single Bi adatom at a type-A step edge (square microfacet) of Al(111)
functional: RPBE
remark: the same calculation in r2SCAN+rVV10 missed its lab check on barriers
Ed on the upper terrace (hop mechanism): 0.173 eV
migration barrier along the step bottom, by hopping: 0.325 eV
descent saddle-point energy for the hop mechanism, relative to the upper-edge adsorption site: 0.385 eV
Ehrlich-Schwoebel (ES) barrier, hopping mechanism, as descent saddle minus terrace saddle: 0.175 eV
activation energy for step descent via the exchange mechanism, starting at the upper edge: 0.445 eV
ESB for descent by exchange (descent transition state relative to terrace transition state): 0.236 eV

Hf_Al near the a-HfO₂/a-Al₂O₃ interface, site in the amorphous Al₂O₃ film, 0.4 Å off interface 1, CN = 5 (O)
functional: hybrid DFT (HSE06)
remark: one site in one model; shallow levels aren't counted
stable charge state at the VBM of amorphous HfO₂: 1 e
q(EF = E_CBM), a-HfO₂: -1 e